Computed values

compound, space group, theory, average electron effective mass [m_e]
rhombohedral ScAlO₃, "R3m, no. 160", PBEsol, 2.27